At the r2SCAN with semicore states level, a Ga atom (bonded to 5 O at 1.88 to 2.08 Å) in amorphous InGaO_x (In/Ga = 1/2) (quenched, defect-free, sample ID 2) (remark: such values missed their lab check; a learned potential made the glass) shows a ⁷¹Ga quadrupole coupling constant (C_Q) of -15.9 MHz.
At the LAK on r2SCAN geometries level, a Ga atom (bonded to 4 O; 3.86 Å from the defect) at an O vacancy (charge +2; the missing O was bonded to 1 Ga and 2 Zn; nearest metals Zn at 1.9 Å, Ga at 2.1 Å, Zn at 2.6 Å, Zn at 2.8 Å and Zn at 3.3 Å) in amorphous InGaZnO4 (remark: such values missed their lab check; a learned potential made the glass) shows a ⁷¹Ga quadrupole coupling constant (C_Q) of -24.7 MHz.
At the HSE06 on r2SCAN geometries level, a Ga atom (bonded to 4 O; 2.27 Å from the defect) at interstitial H (charge -1; as a hydroxyl; nearest metals Zn at 2.3 Å, Ga at 2.3 Å, Ga at 2.5 Å, Ga at 3.2 Å and Zn at 3.3 Å) in amorphous GaZnO_x (Ga/Zn = 1/1) (remark: such values missed their lab check; a learned potential made the glass; it may ionize in a larger cell; metals trap two of the electrons, and in HSE06 such forms are almost never as stable as charge +1; includes a lasting rearrangement of the glass) shows a ⁷¹Ga quadrupole coupling constant (C_Q) of 13.8 MHz.
According to HSE06 on r2SCAN geometries, a Ga atom (with a share of the trapped electrons; neighbours O at 1.90, 1.94 and 1.99 Å; nearest metal Ga at 2.46 Å; 1.87 Å from the defect) at an O vacancy (charge 0; the missing O was bonded to 3 Ga; nearest metals Ga at 1.7 Å, Ga at 1.9 Å, Ga at 3.1 Å, Ga at 3.2 Å and Ga at 3.7 Å) in amorphous Ga2O3 (remark: such values missed their lab check; a learned potential made the glass; includes a lasting rearrangement of the glass; the sign means little, as η is near 1) has a ⁷¹Ga quadrupole coupling constant (C_Q) of 27.9 MHz and an EFG asymmetry parameter η of 0.99.
According to HSE06 on r2SCAN geometries, a Ga atom (bonded to 4 O at 1.81 to 1.90 Å) in amorphous In-Ga-Zn oxide (In:Ga:Zn = 1:1:2) (defect-free, quenched sample 2) (remark: such values missed their lab check; a learned potential made the glass) has a ⁷¹Ga quadrupole coupling constant (C_Q) of -24.1 MHz.
According to r²SCAN, a Ga atom (bonded to 5 O; 3.87 Å from the defect) at an O vacancy holding two H (charge 0; as two H on metals; the missing O was bonded to 3 In and 1 Zn; nearest metals In at 1.9 Å, In at 2.5 Å, In at 2.5 Å, Zn at 2.6 Å and In at 3.6 Å) in amorphous In-Ga-Zn-O (In:Ga:Zn = 5:1:3) (remark: such values missed their lab check; a learned potential made the glass) has a ⁷¹Ga quadrupole coupling constant (C_Q) of -17.9 MHz and an EFG asymmetry parameter η of 0.52.
At the HSE06 on r2SCAN geometries level, a Ga atom (bonded to 4 O; to 5 O without the defect; 2.08 Å from the defect) at an O vacancy holding one H (charge -1; as H on metal; the missing O was bonded to 3 Ga; nearest metals Ga at 1.6 Å, In at 1.8 Å, Ga at 2.1 Å, Ga at 3.1 Å and Ga at 3.4 Å) in amorphous InGaO_x (In/Ga = 1/5) (remark: such values missed their lab check; a learned potential made the glass; metals trap two of the electrons, and in HSE06 such forms are almost never as stable as charge +1) shows a ⁷¹Ga quadrupole coupling constant (C_Q) of -14.6 MHz.
At the r²SCAN level, a Ga atom (bonded to 4 O; 3.84 Å from the defect) at an O vacancy (charge 0; the missing O was bonded to 2 Ga and 2 Zn; nearest metals Ga at 1.6 Å, Ga at 1.7 Å, Zn at 2.6 Å, Zn at 2.8 Å and Zn at 3.3 Å) in amorphous GaZnO_x (Ga/Zn = 1/2) (remark: such values missed their lab check; a learned potential made the glass; includes a lasting rearrangement of the glass) shows a ⁷¹Ga quadrupole coupling constant (C_Q) of -7.4 MHz and an EFG asymmetry parameter η of 0.66.
According to LAK on r2SCAN geometries, a Ga atom (neighbours O at 1.91, 1.91, 1.92 and 1.93 Å; H at 1.68 Å; nearest metal Ga at 3.21 Å; 1.68 Å from the defect) at interstitial H (charge -1; as H on metal; nearest metals Ga at 1.7 Å, In at 1.7 Å, Ga at 2.6 Å, In at 2.9 Å and In at 3.4 Å) in amorphous InGaO_x (In/Ga = 3/1) (remark: such values missed their lab check; a learned potential made the glass; usually not the lowest form at this charge; includes a lasting rearrangement of the glass) has a ⁷¹Ga quadrupole coupling constant (C_Q) of 15.8 MHz and an EFG asymmetry parameter η of 0.18.
According to r²SCAN, a Ga atom (bonded to 5 O; 3.84 Å from the defect) at an O vacancy (charge +2; the missing O was bonded to 3 In and 1 Ga; nearest metals In at 2.2 Å, Ga at 2.3 Å, In at 2.5 Å, In at 2.6 Å and Ga at 3.8 Å) in amorphous InGaO_x (In/Ga = 1/1) (remark: such values missed their lab check; a learned potential made the glass) has a ⁷¹Ga quadrupole coupling constant (C_Q) of 22.6 MHz and an EFG asymmetry parameter η of 0.16.
According to HSE06 on r2SCAN geometries, a Ga atom (bonded to 4 O; 3.56 Å from the defect) at an O vacancy holding one H (charge -1; as H on metal; the missing O was bonded to 1 In, 1 Ga and 1 Zn; nearest metals Zn at 1.5 Å, Ga at 1.6 Å, In at 2.4 Å, Ga at 3.1 Å and Zn at 3.3 Å) in amorphous In-Ga-Zn-O (In:Ga:Zn = 1:3:2) (remark: such values missed their lab check; a learned potential made the glass; the structure isn't a minimum in HSE06; metals trap two of the electrons, and in HSE06 such forms are almost never as stable as charge +1) has a ⁷¹Ga quadrupole coupling constant (C_Q) of -8.6 MHz.
At the LAK on r2SCAN geometries level, a Ga atom (neighbours O at 1.83, 1.85 and 1.86 Å; H at 1.60 Å; nearest metal Ga at 3.10 Å; 1.6 Å from the defect) at an O vacancy holding one H (charge +1; as H on metal; the missing O was bonded to 2 In and 1 Ga; nearest metals Ga at 1.8 Å, In at 2.2 Å, In at 2.4 Å, Ga at 3.4 Å and Zn at 3.5 Å) in amorphous In-Ga-Zn-O (In:Ga:Zn = 3:1:2) (remark: such values missed their lab check; a learned potential made the glass) shows a ⁷¹Ga quadrupole coupling constant (C_Q) of 7.5 MHz and an EFG asymmetry parameter η of 0.49.
According to LAK on r2SCAN geometries, a Ga atom (bonded to 4 O; 2.82 Å from the defect) at interstitial H (charge -1; as a hydroxyl; nearest metals In at 2.6 Å, In at 2.7 Å, Zn at 2.8 Å, Ga at 2.8 Å and Zn at 3.2 Å) in amorphous In-Ga-Zn-O (In:Ga:Zn = 2:1:1) (remark: such values missed their lab check; a learned potential made the glass; it may ionize in a larger cell; metals trap two of the electrons, and in HSE06 such forms are almost never as stable as charge +1) has a ⁷¹Ga quadrupole coupling constant (C_Q) of -26.1 MHz.
According to LAK on r2SCAN geometries, a Ga atom (bonded to 4 O; 2.93 Å from the defect) at an O vacancy holding two H (charge +2; as one H on metal and a hydroxyl; the missing O was bonded to 2 In and 2 Zn; nearest metals In at 2.0 Å, Zn at 2.2 Å, In at 2.4 Å, Zn at 2.7 Å and Zn at 3.1 Å) in amorphous In-Ga-Zn-O (In:Ga:Zn = 3:1:1) (remark: such values missed their lab check; a learned potential made the glass) has a ⁷¹Ga quadrupole coupling constant (C_Q) of 22.1 MHz.
According to HSE06 on r2SCAN geometries, a Ga atom (bonded to 4 O; 2.26 Å from the defect) at an O vacancy (charge +2; the missing O was bonded to 1 In, 1 Ga and 1 Zn; nearest metals Ga at 2.3 Å, Zn at 2.4 Å, In at 2.5 Å, Ga at 2.7 Å and Zn at 3.2 Å) in amorphous In-Ga-Zn-O (In:Ga:Zn = 1:3:6) (remark: such values missed their lab check; a learned potential made the glass) has a ⁷¹Ga quadrupole coupling constant (C_Q) of 15.1 MHz.
According to LAK on r2SCAN geometries, a Ga atom (bonded to 4 O; 2.72 Å from the defect) at an O vacancy holding two H (charge 0; as two H on metals; the missing O was bonded to 1 In and 3 Zn; nearest metals Zn at 1.9 Å, Zn at 2.1 Å, Zn at 2.3 Å, In at 2.6 Å and Zn at 3.1 Å) in amorphous In-Ga-Zn-O (In:Ga:Zn = 1:1:4) (remark: such values missed their lab check; a learned potential made the glass) has a ⁷¹Ga quadrupole coupling constant (C_Q) of 13.2 MHz.
At the LAK on r2SCAN geometries level, a Ga atom (bonded to 5 O; 3.59 Å from the defect) at an O vacancy (charge +2; the missing O was bonded to 1 In, 1 Ga and 1 Zn; nearest metals Zn at 2.0 Å, Ga at 2.5 Å, In at 2.5 Å, Zn at 3.2 Å and Ga at 3.6 Å) in amorphous In-Ga-Zn-O (In:Ga:Zn = 4:2:3) (remark: such values missed their lab check; a learned potential made the glass) shows a ⁷¹Ga quadrupole coupling constant (C_Q) of 19.7 MHz.